Simulation summary

Within rev-vdW-DF2, adsorbed CH on Ir(111) with preadsorbed N at 5.8 atoms/nm² (1.03 nm² cell) is found to have a shortest bond from adsorbate C to surface Ir of 1.98 Å and a C-H bond length within the adsorbate of 1.10 Å.